r2SCAN+U run on monoclinic bismuth chromite (#15) finished: Bader volume averaged over Bi sites = 17.1 Å3, Bader volume averaged over Cr sites = 7.6 Å3, Bader volume averaged over O sites = 11.6 Å3
r2SCAN+rVV10 run on monoclinic Pb6S5 (#12) finished: Bader volume averaged over Pb sites = 27.4 Å3, Bader volume averaged over S sites = 27.0 Å3
r2SCAN+rVV10 run on CsLa3CBr6 (C2/m) finished: Bader volume averaged over Cs sites = 40.8 Å3, Bader volume averaged over La sites = 22.8 Å3, Bader volume averaged over C sites = 15.5 Å3, Bader volume averaged over Br sites = 39.3 Å3
r²SCAN run on LaPt3Ga5 (Pnma) finished: Bader volume averaged over La sites = 21.3 Å3, Bader volume averaged over Pt sites = 23.2 Å3, Bader volume averaged over Ga sites = 13.8 Å3
r²SCAN run on trigonal Al2B2Na2O7 (#163) finished: Bader volume averaged over Na sites = 9.1 Å3, Bader volume averaged over Al sites = 3.5 Å3, Bader volume averaged over B sites = 1.6 Å3, Bader volume averaged over O sites = 17.8 Å3
r²SCAN run on rhombohedral Cu3Ni (#166) finished: Bader volume averaged over Ni sites = 11.2 Å3, Bader volume averaged over Cu sites = 11.1 Å3
r²SCAN run on orthorhombic La3Ni2Si2 (#71) finished: Bader volume averaged over La sites = 24.1 Å3, Bader volume averaged over Ni sites = 18.4 Å3, Bader volume averaged over Si sites = 26.3 Å3
r²SCAN run on hexagonal CuPb3Y5 (#193) finished: Bader volume averaged over Y sites = 18.2 Å3, Bader volume averaged over Cu sites = 24.7 Å3, Bader volume averaged over Pb sites = 42.6 Å3
r2SCAN+U run on rhombohedral B4LaMo3O12 (#155) finished: Bader volume averaged over La sites = 18.7 Å3, Bader volume averaged over Mo sites = 12.7 Å3, Bader volume averaged over B sites = 1.5 Å3, Bader volume averaged over O sites = 13.6 Å3
r²SCAN run on tetragonal PtRh2Zn (#119) finished: Bader volume averaged over Rh sites = 14.5 Å3, Bader volume averaged over Pt sites = 16.9 Å3, Bader volume averaged over Zn sites = 10.1 Å3
r²SCAN run on tetragonal AgGaLa6 (#139) finished: Bader volume averaged over La sites = 33.5 Å3, Bader volume averaged over Ag sites = 31.4 Å3, Bader volume averaged over Ga sites = 32.2 Å3
r²SCAN run on tetragonal Ga4MgSr2Zn3 (#115) finished: Bader volume averaged over Sr sites = 19.5 Å3, Bader volume averaged over Mg sites = 7.4 Å3, Bader volume averaged over Zn sites = 20.6 Å3, Bader volume averaged over Ga sites = 25.5 Å3